Computed values

Q: What does DFT (r2SCAN) give for diffusion of B along the (11-22)[1-100] symmetric tilt GB in hcp Ru (remark: this method missed its lab check)?
A: The segregation energy from the energetically most favorable site in bulk ruthenium (negative if exothermic) is -1.52 eV.